| crystal | space group | case | functional | result |
|---|---|---|---|---|
| WTi₂VC₄ | P1̄ | - | HSE06 | DOS near EF (about ±0.4 eV) 0.299 states/eV per atom |
| zinc metagermanate(001) | Pnma | 10.0 Å thick film | HSE06 | electron affinity χ 4.9 eV |